{"compound": "pristine (010) facet of Pnma NiSi (smallest lattice constant b)", "system": "Si atom (bonded to 2 H and 2 N, and to 2 Ni of the surface) of intact adsorbed SiH2(NEt2)2, adsorbed at a surface density of 0.44 × 10¹⁴ per cm²", "method": "r²SCAN ΔSCF on r²SCAN+rVV10 geometries", "remark": "its lab check passed, but had no case like this; the thin slab distorts; the surface is metastable, as it has a lower form", "Si 2p3/2 BE (vs. EF, one-point calibration to experiment) [eV]": 101.07, "Si 2p3/2 chemical shift referenced to the substrate's own Si 2p3/2 line [eV]": 1.50, "initial-state Si 2p3/2 chemical shift referenced to the substrate signal [eV]": 0.76, "ΔBE_final(Si 2p3/2) vs. substrate peak [eV]": 0.74}
{"compound": "pristine W(110) slab", "system": "gain peak (mostly the antisymmetric deformation of CH3 bonded to N) in the infrared difference spectrum (after less before, reacting groups only, field normal to the surface, 20 cm-1 line width) of the step SiMe3(NMe2) → SiMe3* + NMe2*, computational cell 1.1 nm² in area", "method": "r²SCAN+rVV10", "remark": "such values missed their lab check in r2SCAN+rVV10; the product may have lower forms", "ω_harm [cm⁻¹]": 1475}
{"compound": "neodymium-doped HfO2, antipolar orthorhombic phase (Pbca), 6.25% of cation sites doped, 1.56% of oxygen sites vacant as compensation", "system": "εxx = εyy = 0% referred to the polar phase's (001) plane, this phase's own lowest-energy orientation, one SQS realization, Hf30Nd2O63", "method": "LDA", "remark": "not checked against measurements", "short lattice constant of the pseudocubic cell [Å]": 5.000, "middle pseudocubic lattice parameter [Å]": 5.032, "long-axis lattice parameter of the pseudocubic cell [Å]": 5.206}
{"compound": "clean InAs (110) facet", "system": "neutral S atom on As's site, slab model with a 1.57 nm² lateral cell", "method": "r²SCAN+rVV10", "remark": "this method missed its lab check; may include the trapping of the dopant's carrier", "segregation energy from the 6th layer to the outermost layer, negative when segregation is favoured [eV]": -0.62, "total-energy difference E_2nd layer − E_6th layer [eV]": -0.24, "E_seg(6→3), negative = favourable [eV]": -0.01, "layer-6-to-layer-4 segregation energy, negative values favour segregation [eV]": -0.03}